First-principles data

Crystal	Case	Theory	sum of net atomic Bader charges over the adsorbate [e]	ΔWF on adsorption [eV]	Maximum harmonic vibrational wavenumber of the adsorbate [1/cm]
Ru(PF3)5 on N-precovered Ru(0001) (3.8 N/nm²)	1.59 nm² surface supercell	rev-vdW-DF2	-0.07	-0.23	909